Calculated properties

bare W(110), C atom (bonded to H and 2 C, and to 2 W of the surface; C-C 1.45 to 1.47 Å, C-surface W 2.37 to 2.52 Å) of intact adsorbed benzotriazole, coverage 0.88 per nm²
functional: RPBE ΔSCF on r2SCAN+rVV10 geometries
remark: not checked against measurements
core-level C 1s binding-energy shift (relative to C bonded to H and 2 C in gaseous benzotriazole, 1.38 and 1.40 Å from its heavy neighbours, after adding the adsorbate-free surface's work function): -0.84 eV

dehydrated amorphous SiO2 surface exposing strained silicon atoms and bearing 1.4 free OH groups per square nanometer, C atom (bonded to 3 H and Si; C-Si 1.85 Å) of intact adsorbed SiMe3(NHSiMe3), adsorption density 0.69 nm⁻²
functional: PBEsol ΔSCF on r2SCAN+rVV10 geometries
remark: not checked against measurements; one small patch, and a learned potential made the glass; the surface is metastable, as it has a lower form
core-level C 1s binding-energy shift (relative to C bonded to 3 H and Si in gaseous SiMe3(NHSiMe3)): 0.24 eV

AlN(0001) with a 3:4 ratio of adsorbed F to top-layer Al, C atom (in C2H6In; bonded to 3 H and In) of reacted InMe3 (split into C2H6In (on Al and F) and CH3 (on Al)), adsorption density 1.00 nm⁻²
functional: PBEsol ΔSCF on r2SCAN+rVV10 geometries
remark: not checked against measurements; the slab has an unscreened polarization field; other products may be lower
core-level C 1s binding-energy shift (relative to C bonded to 3 H and In in gaseous InMe3): 0.78 eV

(2×2) phase of fcc-site O on Ir(111) at 1/4 ML coverage, C atom (in C10H28N5Ta; bonded to N, and to 3 Ir of the surface) of reacted Ta(NMe2)5 (split into C10H28N5Ta (on Ir and O) and 2 × H (on Ir)), adsorption density 0.98 nm⁻²
functional: PBEsol ΔSCF on r2SCAN+rVV10 geometries
remark: not checked against measurements; other products may be lower
core-level C 1s binding-energy shift (relative to C bonded to 3 H and N in gaseous Ta(NMe2)5, after adding the adsorbate-free surface's work function): -0.01 eV

OH-terminated m-HfO2(-111) (terminal OH: 2.3 nm⁻², bridging OH: 2.3 nm⁻²), C atom (in C6H18N3Zr; bonded to 3 H and N; one of 6 alike) of the adsorbed product of the step O-H* + Zr(NMe2)4 → O-Zr(NMe2)3* + HNMe2, adsorption density 0.76 nm⁻²
functional: PBEsol ΔSCF on r2SCAN+rVV10 geometries
remark: not checked against measurements; the product may have lower forms
core-level C 1s binding-energy shift (relative to C bonded to 3 H and N in gaseous Zr(NMe2)4, a mean over 8 such atoms): -0.19 eV

distorted, bare (100) slab of cubic TaN, C atom (bonded to F and 2 C, and to Ta of the surface) of intact adsorbed hexafluorobutadiene, adsorption density 0.65 nm⁻²
functional: PBEsol ΔSCF on r2SCAN+rVV10 geometries
remark: not checked against measurements; the thin slab distorts; the surface is metastable, as it has a lower form; the slab is probably too thin, so it may be 0.4 eV off; at best metastable, as a reacted form is lower
core-level C 1s binding-energy shift (relative to C bonded to 2 C and F in gaseous C4F6, after adding the adsorbate-free surface's work function): -3.71 eV

gaseous dimethylamine (HNMe2), C atom (bonded to 3 H and N; one of 2 alike), one molecule in free space
functional: CCSD(T) with a fixed core hole on r2SCAN+rVV10 geometries
core-level C 1s binding-energy shift (relative to C bonded to 4 H in gaseous CH4): 0.57 eV

hydroxylated hexagonal La2O3(0001), with 10.0 OH per nm², C atom (in C9H24HfN3; bonded to 3 H and C; one of 3 alike) of the adsorbed product of the step O-H* + Hf(NEtMe)4 → O-Hf(NEtMe)3* + HNEtMe, coverage 0.83 per nm²
functional: PBEsol ΔSCF on r2SCAN+rVV10 geometries
remark: not checked against measurements; one of several forms of this termination; the surface is metastable, as it has a lower form; the product may have lower forms; a little less sure, as it converged slowly
core-level C 1s binding-energy shift (relative to C bonded to 3 H and C in gaseous Hf(NEtMe)4): -1.30 eV

amorphous Ta2O5 surface with OH at an areal density of 4.7 nm⁻², C atom (in C3H7AlO; bonded to 3 H and C; 0.7 Å above the adsorbate-free surface's top heavy atom) of the adsorbed product of the step O-H* + O-AlMe(OiPr)* → (O)2Al(OiPr)* + CH4 (earlier: AlMe2(OiPr) monomer binds at O-H and loses Me as CH4), adsorption density 0.79 nm⁻²
functional: r2SCAN ΔSCF on r2SCAN+rVV10 geometries
remark: not checked against measurements; one small patch, and a learned potential made the glass; the surface is metastable, as it has a lower form; the product may have lower forms
core-level C 1s binding-energy shift (relative to C bonded to 3 H and C in gaseous AlMe2(OiPr)): -1.05 eV
initial-state part of the C 1s shift (relative to C bonded to 3 H and C in gaseous AlMe2(OiPr)): -0.13 eV
final-state (screening) part of the C 1s shift (relative to C bonded to 3 H and C in gaseous AlMe2(OiPr)): -0.92 eV

GaAs(110) (clean surface), C atom (bonded to 3 H and Al, and to Ga of the surface) of intact adsorbed AlMe3, adsorption density 0.74 nm⁻²
functional: r2SCAN ΔSCF on r2SCAN+rVV10 geometries
remark: not checked against measurements
core-level C 1s binding-energy shift (relative to C bonded to 3 H and Al in gaseous AlMe3): -0.50 eV
initial-state part of the C 1s shift (relative to C bonded to 3 H and Al in gaseous AlMe3): 1.84 eV
final-state (screening) part of the C 1s shift (relative to C bonded to 3 H and Al in gaseous AlMe3): -2.34 eV

β-Si3N4(0001) with 6.0 NH2 and 6.0 NH per nm², C atom (in C6H14O3V; bonded to 3 H and C; one of 4 alike) of the adsorbed product of the step N-H* + VO(OiPr)3 → N-VO(OiPr)2* + iPrOH, coverage 0.67 per nm²
functional: PBEsol ΔSCF on r2SCAN+rVV10 geometries
remark: not checked against measurements; the product may have lower forms
core-level C 1s binding-energy shift (relative to C bonded to 3 H and C in gaseous VO(OiPr)3): -1.10 eV

bare Mo(110), C atom (bonded to 3 H and C; one of 8 alike) of intact adsorbed Ti(OiPr)4, coverage 0.65 per nm²
functional: r2SCAN ΔSCF on r2SCAN+rVV10 geometries
remark: not checked against measurements
core-level C 1s binding-energy shift (relative to C bonded to 3 H and C in gaseous Ti(OiPr)4, after adding the adsorbate-free surface's work function): -0.28 eV
initial-state part of the C 1s shift (relative to C bonded to 3 H and C in gaseous Ti(OiPr)4, after adding the adsorbate-free surface's work function): 1.55 eV
final-state (screening) part of the C 1s shift (relative to C bonded to 3 H and C in gaseous Ti(OiPr)4, after adding the adsorbate-free surface's work function): -1.83 eV